- ordered Zr$_{0.2}$Ti$_{0.8}$N in I4/m: WC DOS within ~0.2 eV of E$_F$ 0.424 states/eV per atom
- ordered Sn$_{0.5}$Ge$_{0.25}$Si$_{0.25}$ in P-4m2, -1% (001) biaxial strain: r²SCAN+rVV10 strain-induced change in total energy 1.864 meV atom⁻¹, mean biaxial stress (tension positive) -1.086 GPa
- ZrSnS2Se2 in Cm, -2.4% biaxial strain in the (100) plane: r²SCAN+D3(BJ) longest Se–X distance (X = first-shell neighbor) 2.732 Å, out-of-plane strain ε$_⊥$ for the (100) orientation 1.591 %
- Ni$_2$PdSn in Fm-3m: optB88-vdW total DOS at the Fermi energy 0.625 states/eV per atom, mean magnitude of the group velocity on the Fermi surface 5.534 10⁵ m/s
- BaCoSnTe4 in I-4: PBEsol (remark: doubtful: it includes the strain energy of another functional's geometry) enthalpy of formation -0.36 eV/atom
- GaAlSb2 in Cm, -0.8% uniaxial strain along [001]: LDA (remark: doubtful: the gap is so narrow that the bands may be inverted) conduction-band effective mass 0.08 m_0
- Mn$_2$Co$_2$N in P4/mmm, +2% (110) biaxial strain: PET-OMat-S (machine-learned potential) volume 10.9 Å³/atom
- ordered Sn$_{0.3}$Si$_{0.7}$ in R3m, -0.8% (0001) biaxial strain: r²SCAN+rVV10 computed band-gap energy 0.21 eV
- CdZnSSe in Pmm2, -1.6% (001) biaxial strain: PBE orientationally averaged effective hole mass (harmonic average) 0.236 m_0, strain-induced change in total energy 2.716 meV atom⁻¹, mean biaxial stress (tension positive) -1.002 GPa
- Sc$_2$SeTe$_2$ in R3m: PBE+D3(BJ) bulk elastic modulus 36 GPa
- HfZrGe$_2$O$_8$ in Amm2: MACE-MPA-0 (machine-learned potential) enthalpy of formation -2.47 eV/atom
- WMoSe$_3$Te, nanosheet, +1.5% in-plane uniaxial strain perpendicular to the shortest lattice vector: PBEsol (remark: doubtful) electron affinity χ 4.02 eV
- alpha-NaOH in Cmcm, under +3.6% shear between [100] and [010]: HSE06@PBE computed band-gap energy 4.58 eV
- ordered Ti$_{0.5}$Zr$_{0.5}$S$_2$ in P3m1, +1.5% [11-20] uniaxial strain, lateral dimensions fixed: PBE+D3(BJ) (remark: doubtful: the gap is so narrow that the bands may be inverted) orientationally averaged effective hole mass (harmonic average) 0.581 m_0
- ordered Sn$_{0.5}$Ge$_{0.5}$O$_2$ in P2$_1$/c, +3% biaxial (001) strain at constant perpendicular cell length: PBE (remark: doubtful) strain-induced change in total energy 21.03 meV atom⁻¹
- HfWO5 in Pmn21, -0.5% uniaxial strain along [001]: PBE conduction-band effective mass 0.78 m_0